Computed values

Task: estimate the r2SCAN+rVV10 result for t-ZrO2:Ca (P42/nmc) with 6.25% Ca on the cation sublattice and 3.12% charge-compensating V_O on the O sublattice (Zr30Ca2O62 SQS supercell, one configuration, matched to the polar phase's (001) plane at 0% biaxial strain, own lowest-energy orientation) (remark: not checked against measurements; the tetragonal cell is distorted, and is tetragonal only on average).
Answer: mean electronic dielectric constant 4.95